DFT results

Formula  Space group  System  Functional  Average outward relaxation of the first-neighbor shell around the defect [Å]  Maximum host-atom displacement [Å]
Be12Nb  I4/mmm  neutral Be vacancy (14-fold site), 52-atom cell  r2SCAN meta-GGA  0.016  0.080